Calculated properties

compound  space group  method  magnetic moment per atom [μ_B/atom]
UFeS3  Cmcm  OFR2  0.40